formula	symmetry	case	experimental value	method	remark	result
orthorhombic Hf2ZrCN2	Imm2	-	-	PET-OMat-S (machine-learned potential)	-	Voigt–Reuss–Hill shear modulus 153.3 GPa; isotropic Young's modulus in the Voigt–Reuss–Hill (VRH) scheme 378.8 GPa; VRH Poisson's ratio 0.235; polycrystalline P-wave velocity 6.307 km/s; polycrystalline transverse sound velocity 3.710 km/s; Debye temperature ΘD from the average sound velocity 532.8 K
rhombohedral ScKS2	R-3m	-	-	PET-OMAD-S (machine-learned potential)	-	lowest zone-center optical phonon frequency (negative if imaginary) 117.3 cm⁻¹; directionally averaged lattice thermal conductivity κL at 300 K 5.295 W m⁻¹ K⁻¹; lattice thermal conductivity perpendicular to the c axis at 300 K 6.109 W m⁻¹ K⁻¹; c-axis component of the lattice thermal conductivity tensor at 300 K 3.666 W m⁻¹ K⁻¹; orientation-averaged phonon thermal conductivity at 300 K for isotopically pure material 5.340 W m⁻¹ K⁻¹
Ga2Al3As5	I-4m2	-	-	HSE06 hybrid DFT	-	calculated Eg 2.04 eV
orthorhombic Cu2GeSe3	Imm2	+1% biaxial strain in the (001) plane	-	DFT (PBEsol)	-	electronic density of states near the Fermi level (within about 0.2 eV) 0.161 states/eV per atom; E(ε) − E(0) 1.019 meV per atom; half-trace of the in-plane stress tensor (compression negative) 0.750 GPa
monoclinic Rb2TeBr3Cl3	Cm	-	-	r2SCAN meta-GGA	without LO-TO splitting	highest phonon wavenumber at q = 0 (without LO–TO splitting) 260 cm⁻¹
monoclinic PdKCs2Cl5F	Cm	using the Rb2KPdCl5F cell parameters	-	DFT (PBEsol)	-	lowest zone-center optical phonon frequency (negative if imaginary) 44.93 cm⁻¹
tetragonal Rh2LaGeP	I4mm	-	-	r²SCAN+rVV10	-	mean atomic volume 17.5 Å³ per atom
tetragonal SnPtSr	P4/nmm	-	-	BEEF-vdW	-	electronic density of states near the Fermi level (within about 0.2 eV) 0.673 states/eV per atom
rhombohedral MgCN2	R-3m	ε_[11-20] = -0.8%, uniaxial	-	sX-LDA	-	calculated Eg 4.64 eV
orthorhombic Sn2Cu2InAg3	Amm2	-	-	DFT (PBEsol)	-	mean atomic volume 18.0 Å³ per atom
MgTe	F-43m	+1.6% uniaxial strain along [001]	unstrained MgTe (phase not stated): zone-centre TO phonon 235 cm⁻¹ (300 K, Raman spectroscopy)	DFT (PBEsol)	without LO-TO splitting	highest phonon wavenumber at q = 0 (without LO–TO splitting) 241 cm⁻¹
tetragonal RuCaO4	I4_1/a	under biaxial strain of -0.5% in the (001) plane	-	DFT (PBEsol)	-	lowest zone-center optical phonon frequency (negative if imaginary) 31.47 cm⁻¹
trigonal Zn2YCaGe2	P-3m1	using the CaYCu2Ge2 cell parameters	-	DFT (PBEsol)	-	lowest zone-center optical phonon frequency (negative if imaginary) 62.37 cm⁻¹
monoclinic ZrGe2O6	Cm	-	-	r2SCAN meta-GGA	without LO-TO splitting	highest phonon wavenumber at q = 0 (without LO–TO splitting) 863 cm⁻¹
MgScTi	P3m1	-	-	r2SCAN meta-GGA	doubtful	phonon-limited in-plane resistivity ρab at 300 K 112.0 micro-ohm cm; phonon-induced electrical resistivity in the c direction at 300 K 350.6 micro-ohm cm; electron-phonon coupling strength λ 0.506; electron MFP at 300 K 1.959 nm
orthorhombic In5P4As	Imm2	-	-	r²SCAN+D3(BJ)	-	mean atomic volume 25.9 Å³ per atom
orthorhombic Ag2Pt5Pd	Immm	-	-	HSE06 hybrid DFT	-	electronic density of states near the Fermi level (within about 0.2 eV) 0.677 states/eV per atom
hexagonal SnRh3	P6_3/mmc	-	-	DFT (PBEsol)	-	phonon-limited in-plane resistivity ρab at 300 K 40.21 micro-ohm cm; phonon-induced electrical resistivity in the c direction at 300 K 18.81 micro-ohm cm; electron-phonon coupling strength λ 0.562; electron MFP at 300 K 4.654 nm
IrNiCu	I4mm	at 7.5 GPa	-	r2SCAN meta-GGA	-	mean atomic volume 11.8 Å³ per atom
orthorhombic LuO3	Cmcm	-	-	DFT (PBEsol)	-	lowest zone-center optical phonon frequency (negative if imaginary) -228.5 cm⁻¹
cubic AlRu3	Fm-3m	-	-	AM05	-	mean atomic volume 13.6 Å³ per atom
tetragonal MgCaRb2As2	P-4m2	-	-	N12	-	lowest zone-center optical phonon frequency (negative if imaginary) 63.79 cm⁻¹
triclinic Cu2SrSiS3Se	P1	ε_biax = +1.6% in the (001) plane, all other strains zero	-	M08-HX	-	calculated minimum direct band gap 5.147 eV
BeZnS2	Pmc21	-	-	PET-MAD-S 1.6 (machine-learned potential)	-	lowest zone-center optical phonon frequency (negative if imaginary) 81.63 cm⁻¹
monoclinic Fe2Cu4SiGeS8	Pm	-	-	r2SCAN meta-GGA	-	net magnetization 0.50 μB/atom
orthorhombic CrCuO2	Cmcm	6 GPa	-	DD-r²SCANH	-	net magnetization 0.00 μB/atom
monoclinic AsSBr	P2_1/m	-	AsSBr (phase not stated): optical gap 2.67 eV (absorption edge)	DD-RSH-CAM	-	calculated Eg 2.08 eV
Ca2PdNiZn	Imm2	+3% biaxial strain in the (001) plane, other dimensions held	-	r2SCAN meta-GGA	-	electronic density of states near the Fermi level (within about 0.2 eV) 0.472 states/eV per atom; E(ε) − E(0) 15.04 meV per atom; half-trace of the in-plane stress tensor (compression negative) 3.790 GPa
rhombohedral BiTlAg2Cl6	R3	-	-	SG4	doubtful	directionally averaged hole effective mass (harmonic mean) 1.168 m0
orthorhombic Pb2CdS3	Immm	under biaxial strain of +0.8% in the (001) plane	-	SevenNet-l3i5 (machine-learned potential)	-	E(ε) − E(0) 0.951 meV per atom; half-trace of the in-plane stress tensor (compression negative) 0.760 GPa
tetragonal PdTa	P4/mmm	-	-	PET-OMAD-S (machine-learned potential)	-	formation energy per atom -0.32 eV atom⁻¹
magnetite (Fe3O4)	Fd-3m	10 GPa	Fe3O4 (Fd-3m) at ambient pressure: ordered moment 3.82 μB (for Fe, A site, polarized neutron diffraction)	HSE06 hybrid DFT	doubtful: the run may have ended in a false, metastable or unconverged electronic or spin state	maximum spin magnetic moment on a single atom 3.998 Bohr magnetons